Computed values

vdW-DF-cx gives Hf2IrPd (Fm-3m) (on the lattice of Hf2MnPd) a mean density of states in a window of roughly ±0.2 eV centred on EF of 0.734 states/eV per atom and a ⟨vF⟩ of 5.213 10⁵ m/s.

DFT (r2SCAN) gives Ca4GeAs (P4/mmm) a basal-plane ρe-ph at 300 K of 64.60 μΩ cm, a phonon-limited resistivity along the c axis at 300 K of 57.09 μΩ cm, an e-ph coupling constant of 0.340 and a mean free path le of conduction electrons at 300 K of 5.307 nm.